First-principles data

1. rhombohedral FeO2Pt(11-20) [R-3m, rhombohedral], film thickness 4.2 Å: r2SCAN meta-GGA γ_surf 1.27 J/m2
2. monoclinic AuNi6Zn5(001) [P2/m, monoclinic], film thickness 18.7 Å: r2SCAN meta-GGA computed band gap 0.00 eV
3. monoclinic Mo4ReS8Se2 [Cm, monoclinic], nanosheet, 1-layer: rVV10 WF 4.26 eV
4. triclinic Pt4SbSrZn [P-1, triclinic]: r2SCAN meta-GGA near-Fermi-level density of states (DOS, window half-width ≈ 0.4 eV) 0.297 states/eV per atom
5. monoclinic HOSY [P2_1/m, monoclinic]: SevenNet-l3i5 (machine-learned potential) Voigt–Reuss–Hill shear modulus 27.63 GPa, VRH-averaged elastic modulus E 72.42 GPa, VRH Poisson's ratio 0.310, polycrystalline P-wave velocity 5.276 km s⁻¹, transverse elastic wave velocity in the polycrystal 2.767 km s⁻¹, Debye characteristic temperature from elastic data 366.6 K
6. orthorhombic Cu2O3 [Cmmm, orthorhombic], neutral copper vacancy (site 2 of 3), 30 atoms per supercell: PBEsol+DMFT maximum PM-phase persistent d-shell moment 0.301 Bohr magnetons, max. d-shell μ_inst 1.011 Bohr magnetons
7. Mn2AuC [R-3m], (11-20) surface, 8.6 Å film: HSE03 net magnetic moment μ 1.63 μB per atom
8. orthorhombic CoGe2IrTa2 [Pmc2_1, orthorhombic]: DFT-LDA (remark: doubtful: it includes the strain energy of another functional's geometry) ΔHf -0.49 eV atom⁻¹
9. MnIr3Al2 [P-3m1], (10-10) surface, 11.0 Å film: HSE06 hybrid DFT near-Fermi-level density of states (DOS, window half-width ≈ 0.2 eV) 0.226 states/eV per atom, spin polarisation of the electronic states near the Fermi level 28.48 %, largest on-site spin moment 4.034 Bohr magnetons
10. tetragonal PtRh(110) [I4_1/amd, tetragonal], film thickness 8.2 Å: HSE06 hybrid DFT computed band gap 0.00 eV
11. Y3Sc2InN6 [Cmmm]: SevenNet-0 (machine-learned potential) ΔHf -1.45 eV atom⁻¹
12. Al2OTi6, (0001) thin film, thickness ≈ 9 Å, indices referred to the ordered cell, Hf substituted for the outermost Ti: HLE17 WF 4.63 eV
13. BaCoSe2O8 [C2/m]: B3PW91 onset energy of strong light absorption (abs. coeff. 10/μm) 6.745 eV, reflectivity R(λ = 589 nm) 6.714 %, refractive index at 589 nm 1.699, extinction coefficient k at 589 nm 0.000, refractive index at 193 nm 1.978, extinction coefficient k at 193 nm 0.065
14. WMoAl2 [P4mm]: HSE06 hybrid DFT (remark: doubtful: it includes the strain energy of another functional's geometry) ΔHf -0.19 eV atom⁻¹
15. hP12-B2W [P6_3/mmc, hexagonal], selenium incorporated on the boron sublattice (site 3 of 3), 1/32 substitution: r2SCAN meta-GGA near-Fermi-level density of states (DOS, window half-width ≈ 0.4 eV) 0.255 states/eV per atom
16. orthorhombic Ca4CuPd3 [Pmm2, orthorhombic]: DFT (PBEsol) near-Fermi-level density of states (DOS, window half-width ≈ 0.4 eV) 0.369 states/eV per atom